First-principles data

Formula & Space group & System & Theory & Remark & Result \\
\hline
monoclinic Sr2ZnO2Br2 & C2/m & - & r²SCAN & - & shortest distance from O to its first shell of neighbours 1.791 Å; longest distance from O to its first shell of neighbours 1.791 Å \\
monoclinic MoO2I2 & C2/c & - & r2SCAN+rVV10 & doubtful: two programs disagree under rVV10 & shortest distance from O to its first shell of neighbours 1.722 Å \\
orthorhombic Ta2O5 & Pmmn & biaxially strained by +1.6% in the (100) plane & r²SCAN & doubtful: two programs disagree under PBEsol & shortest distance from O to its first shell of neighbours 1.838 Å \\
CaO2 & C2/c & - & r²SCAN & - & shortest distance from O to its first shell of neighbours 1.490 Å; longest distance from O to its first shell of neighbours 1.490 Å \\
monoclinic AlNbO4 & C2/m & ε_[010] = +3%, uniaxial & r²SCAN & doubtful: two programs disagree under PBEsol & shortest distance from O to its first shell of neighbours 1.792 Å \\
wolframite-type ScNbO4 & - & - & r²SCAN & - & shortest distance from O to its first shell of neighbours 1.882 Å; longest distance from O to its first shell of neighbours 2.195 Å \\
beta-V2O5 & P21/m & +2.4% uniaxial strain along [100] & r2SCAN+D3(BJ) & doubtful & shortest distance from O to its first shell of neighbours 1.560 Å \\
HgO2 & Pa-3 & at 15 GPa & r²SCAN & doubtful & shortest distance from O to its first shell of neighbours 1.453 Å; longest distance from O to its first shell of neighbours 1.453 Å \\
monoclinic ordered Cd0.25Zn0.75WO4 & P2 & - & r²SCAN & - & shortest distance from O to its first shell of neighbours 1.783 Å; longest distance from O to its first shell of neighbours 2.194 Å \\